| Crystal | Space group | Functional | Remark | Energy relative to the P-4m2 ordering with 33% unlike pairs [meV per atom] |
|---|---|---|---|---|
| ordered HgSe0.5Te0.5 | I212121 | LDA | doubtful: it includes the strain energy of another functional's geometry | -1.711 |